DFT results

B3LYP-D4/C-PCM predicts that the Si–H bond-breaking reaction of Si(GeH3)2(SiH3)–H, a cluster model for SiGe, with HF2⁻(aq) (3 additional explicit water molecules, 1 M etchant, associative mechanism) (remark: this method missed its lab check) has a free-energy increase ΔG at 25 °C between the two states identified by ωB97M-V as setting the barrier of 105.4 kJ mol⁻¹.
B3LYP-D4/C-PCM predicts that the aqueous cleavage of the Si-Si bond of Si(SiH3)2(OH)-SiH3 (a cluster model of silicon) by HF (1 further explicit water, etchant at 1 mol/L, associative path) (remark: this method missed its lab check; a lower path may exist) has a free-energy increase ΔG at 25 °C between the two states identified by ωB97M-V as setting the barrier of 144.8 kJ mol⁻¹.